First-principles data

transition-state theory on ωB97M-V//r²SCAN+rVV10 predicts that (cyclopentadienyl)tris(dimethylamido)hafnium adsorbed on a full inhibitor layer of trimethoxy(propyl)silane (bound by Si(nPr)(OMe)3 + H* → SiC5H13O2* + CH4O; 2.8 per nm²) on OH-terminated amorphous SiO$_{2}$ (4.1 OH nm⁻²) (1.45 nm² surface unit cell, gas-phase pressure of 10 Pa) (remark: not checked against measurements; one patch of a glass that a learned potential made; the slab has a lower form; with estimated vibrations) has a base-10 logarithm of the equilibrium fractional coverage of the intact adsorbate at 250 °C, without reactions of -8.4.